{"compound": "Rb₃CrNp₂S₆", "space_group": "C2/m", "method": "r²SCAN+rVV10", "electron band mass [m_e]": 4.30}
{"compound": "RhTaO4", "space_group": "P2/c", "method": "r²SCAN shifted to the HSE06 gap", "b-axis refractive index at 589 nm": 2.62, "real part of the refractive index at 589 nm with the electric field 20° off the a axis": 2.65, "n(589 nm) at 21° from c": 2.70}
{"compound": "C₁₈H₃₆Cl₄N₈O₆Pt", "space_group": "P1̄", "method": "hybrid DFT (HSE06)", "computed energy band gap [eV]": 3.29}
{"compound": "Ni₂Pd", "space_group": "I4/mmm", "method": "DFT (r2SCAN)", "reflectivity at 450 nm [%]": 62, "reflectivity at 550 nm [%]": 68, "reflectivity at 633 nm [%]": 75, "reflectivity at 650 nm [%]": 76}
{"compound": "Ba₃Co₄Ge₄", "space_group": "I4̄3m", "method": "DFT (r2SCAN)", "colour parameter L*": 75, "a* (CIELAB colour)": 1, "yellowness (b*)": 3, "CIE 1976 a,b chroma": 3}
{"compound": "SrCa₃Si₄", "space_group": "Pmm2", "method": "DFT (r2SCAN)", "reflectivity at 450 nm [%]": 40, "reflectivity at 550 nm [%]": 40, "reflectivity at 633 nm [%]": 35, "reflectivity at 650 nm [%]": 34}
{"compound": "SnGe₃Br₈", "space_group": "R3̄m", "method": "r²SCAN+rVV10", "mean atomic volume [Å^3/atom]": 30.5}
{"compound": "VCo2Pt", "space_group": "P4/mmm", "method": "DFT (r2SCAN)", "shortest Co–Pt bond length [Å]": 2.60, "shortest V–Co bond length [Å]": 2.60}